{"formula": "rhombohedral Co₃GaSc₂", "sg": "R-3m", "case": "uniaxial strain ∥ [1-100]: +1%, transverse dimensions constant", "xc": "PET-OMat-S (machine-learned potential)", "strain energy Es [meV per atom]": 0.887, "longitudinal stress in uniaxial tension (+) or compression (−) [GPa]": 1.984}
{"formula": "zinc-blende indium nitride", "case": "ε_biax = -4.5% in the (110) plane", "xc": "GFN1-xTB (tight binding)", "strain energy Es [meV per atom]": 28.91, "average in-plane stress (σxx + σyy)/2 (tensile > 0) [GPa]": -6.160}